Simulation summary

wurtzite AlN [P63mc], Li on Al's site next to a vacancy of N, charge 0, spin 1/2, about Cs symmetry, nucleus: Al with 3 N at 1.82 to 1.84 Å, 3.45 Å from the atom with the most spin | r²SCAN on HSE06 geometries | ²⁷Al quadrupolar coupling constant 25.8 MHz | spin density integrated over the atom's Voronoi cell 0.141 electrons